DFT results

Compound; Space group; System; Functional; Result
ZrHgS2; R-3m; -; PET-MAD-S 1.6 (machine-learned potential); average volume per atom 26.6 Å^3/atom
La2PtPd3Al4; P-4m2; Si substituting for Al (site 2 of 3), 1 in 16; DFT-HSE06; electronic DOS in a window of about ±0.4 eV centered on the Fermi energy 0.572 states/eV per atom
NiCuF6; R-3; (11-20) surface, 4.9 Å film; HSEsol; calculated energy band gap 2.88 eV
Au3CuIn; P21/c; -; PET-MAD-S 1.6 (machine-learned potential); bulk modulus B 104 GPa